Calculated properties

Q: What does LDA give for the (100) Co₄Ru₃ surface (C2/m) (4.1 Å film)?
A: The density of states within about 0.2 eV of the Fermi level is 2.217 states/eV per atom.